r2SCAN meta-GGA run on W₂IrCo₅ (Amm2, no. 38) (remark: doubtful: it includes the strain energy of another functional's geometry) finished: formation energy per atom = 0.0 eV/atom